{"formula": "bare monoclinic ZrO2(-111)", "case": "surface O atom (bonded to 3 Zr, and to Hf of the adsorbate; 0.5 Å below the adsorbate-free surface's top heavy atom) beside the adsorbed product of the step Hf(NMe2)3* → Hf(NMe2)2* + NMe2* (earlier: Hf(NMe2)4 dissociates at its bond to NMe2), coverage 0.75 per nm²", "xc": "r2SCAN+rVV10", "remark": "the product may have lower forms", "shortest O–Zr bond length [angstrom]": 2.33, "longest O–Zr bond length [angstrom]": 2.47, "d(O–Hf_ads) [angstrom]": 1.99}